Simulation summary

Hf(NH₃)I₂(ads) → Hf(NH₃)I(ads) + I(ads) on HfN(100) with mixed Hf/N termination / r2SCAN+rVV10//rev-vdW-DF2 (remark: the same calculation in rev-vdW-DF2 missed its lab check) / Ea from the adsorbed reactant: 0.42 eV
the reaction Ru(PhEt)(chd)* → Ru(cyclo[CH2CHCHCHCHCH])(PhEt)* + H* on Ru(0001) precovered with 7.5 CO per nm², 1.59 nm² cell, PhEt: ethylbenzene, chd: 1,3-cyclohexadiene / r2SCAN+rVV10//rev-vdW-DF2 (remark: the same calculation in rev-vdW-DF2 missed its lab check on clean surfaces' barriers) / Ea from the adsorbed reactant: 0.79 eV / coverage-induced shift of the transition-state energy from its clean-surface value, both relative to the gas phase: -0.51 eV
reaction H2* → 2 H* on Al-terminated Al3Ta(110) precovered with 3.6 N(CH3)2 per nm², lateral cell area: 1.4 nm² / optB88-vdW//rev-vdW-DF2 (remark: the same calculation in rev-vdW-DF2 missed its lab check on clean surfaces' barriers; the saddle is mainly another motion than the bond's breaking) / Ea from the adsorbed reactant: 0.93 eV / reverse activation barrier from the separately adsorbed products: 1.43 eV / apparent activation barrier, referenced to the gas-phase reactant: 0.83 eV
CH₃CCH₃* → CH₃CCH₂* + H* on η2-CuAl(001) (Al/Cu-terminated, axis convention b < c < a) / rev-vdW-DF2 (remark: this method missed its lab check) / Ea from the adsorbed reactant: 1.06 eV
the reaction SiHCl3* → SiHCl2* + Cl* on Co/Si-terminated CoSi(100) precovered with 4.3 PF3 per nm², 1.17 nm² cell / r2SCAN+rVV10//rev-vdW-DF2 (remark: the same calculation in rev-vdW-DF2 missed its lab check on clean surfaces' barriers; an adsorbed state may be short-lived; the saddle has no imaginary mode on a rigid slab; an earlier saddle may be higher; the slab's lower magnetic state isn't used) / Ea from the adsorbed reactant: 1.25 eV
CH₃CH₂CH₂CH₃(ads) → CH₃CH₂CH₂CH₂(ads) + H(ads) on RuAl(110) with mixed Al/Ru termination / rev-vdW-DF2 (remark: this method missed its lab check) / Ea from the adsorbed reactant: 0.64 eV / apparent activation barrier, referenced to the gas-phase reactant: -0.01 eV
reaction AlH(CH3)2* → Al(CH3)2* + H* on Al-terminated γ-TiAl(110) precovered with 7.3 Br per nm², lateral cell area: 1.37 nm² / RPBE//rev-vdW-DF2 (remark: the surface itself rearranges; the layer has a lower arrangement that the search missed; the barrier may be too high, as the path starts above the reactants' lowest state; the saddle has no imaginary mode on a rigid slab; may include a further rebuilding of the surface) / Ea from the adsorbed reactant: 1.21 eV
the reaction AlH3(N(CH3)3)* → AlH2(N(CH3)3)* + H* on Al-terminated Al3Ti(110) precovered with 17.9 Ti per nm², 1.4 nm² cell / rev-vdW-DF2 (remark: this method missed its lab check on clean surfaces' barriers; the program warned about an electronic state; an adsorbed state may be short-lived; it may split as it lands; the surface itself rearranges) / Ea from the adsorbed reactant: 0.05 eV
reaction Rh(EtCp)(cod)* → Rh(cod)* + (EtCp)* on Rh(211) precovered with 7.9 O per nm², 1.78 nm² cell, cod: 1,5-cyclooctadiene / optB88-vdW//rev-vdW-DF2 (remark: the same calculation in rev-vdW-DF2 missed its lab check on clean surfaces' barriers) / Ea from the adsorbed reactant: 0.99 eV
elementary step Al(C₂H₅)₃* → Al(C₂H₅)₂* + C₂H₅* on the Al/Rh termination of RhAl(110) in the presence of 15.8 preadsorbed Rh atoms/nm², lateral cell area: 1.01 nm² / r2SCAN+rVV10//rev-vdW-DF2 (remark: the same calculation in rev-vdW-DF2 missed its lab check on clean surfaces' barriers; an adsorbed state may be short-lived; it may split as it lands) / Ea from the adsorbed reactant: 0.14 eV
dissociation of adsorbed NiCl into adsorbed Ni and Cl on Si-terminated NiSi₂(111) precovered with 15.6 Ni per nm², lateral cell area: 1.15 nm² / RPBE//rev-vdW-DF2 (remark: the saddle has no imaginary mode on a rigid slab) / Ea from the adsorbed reactant: 0.77 eV / reverse activation barrier from the separately adsorbed products: 0.09 eV
reaction SiH2SiH2* → 2 SiH2* on Ni-terminated δ-Ni2Si(100) (axes b < a < c) precovered with 13.4 Si per nm², lateral cell area: 1.05 nm² / rev-vdW-DF2 (remark: this method missed its lab check on clean surfaces' barriers; the surface itself rearranges; the barrier may be too high, as the path starts above the reactants' lowest state; the saddle has no imaginary mode on a rigid slab) / Ea from the adsorbed reactant: 0.93 eV